Calculated properties

| Compound | Case | Method | Remark | Wiberg index of the scissile Zn–Te bond to the leaving group | Intrinsic atomic orbital partial charge on the central zinc atom [e] | IAO atomic charge on the departing Te atom [e] |
|---|---|---|---|---|---|---|
| second saddle point on the aqueous H$_{2}$O$_{2}$ oxidation pathway of the Zn-Te bond of Zn(OH)(H$_{2}$O)$_{2}$-TeH, a cluster model of ZnTe | 3 further explicit waters, etchant at 1 mol/L, multistep oxidation; at this point: Te-O forms, Zn-Te breaks, O-O breaks and H transfer | ωB97M-V/SMD//B3LYP-D4 | probably too high, as this functional overestimates saddles with a long O-O bond | 0.23 | 1.50 | -0.52 |